First-principles data

Task: estimate the transition-state theory with Eckart tunneling on ωB97M-V//ωB97X-D3(BJ) result for the ligand redistribution WH3Cl2(g) + AlH3(g) → WH4Cl(g) + AlH2Cl(g) (remark: not checked against measurements; in ωB97M-V at 300 °C it's limited by collisions, so only an upper bound; one step's saddle wasn't found in DFT; part of the path wasn't followed, so the barrier may be higher; overstated, as the saddle lies below the reactants; the pair may be trapped as a complex; strong spin-orbit coupling is left out).
Answer: log10 of the per-collision reaction probability at 100 °C in the high-pressure limit 0.0, log10 of the per-collision reaction probability at 200 °C in the high-pressure limit 0.0, log10 of the per-collision reaction probability at 300 °C in the high-pressure limit 0.0 and log10 of the per-collision reaction probability at 400 °C in the high-pressure limit 0.0